Task: estimate the LAK on r²SCAN geometries result for an O atom (bonded to 2 Ga and 1 Zn; 2.58 Å from the defect) at an O vacancy (charge +2; the missing O was bonded to 2 In and 1 Ga; nearest metals Ga at 1.9 Å, In at 2.4 Å, In at 2.6 Å, Ga at 3.5 Å and Ga at 3.5 Å) in amorphous InGaZnO4 (cooled at 270 K/ps) (remark: such values missed their lab check; a learned potential made the glass; the sign means little, as η is near 1).
Answer: ¹⁷O NMR quadrupolar coupling parameter C_Q 4.89 MHz